{"formula": "ScHf3N4", "sg": "Pm-3m", "xc": "r2SCAN meta-GGA", "reflectance difference between polarizations at 555 nm [points]": 0}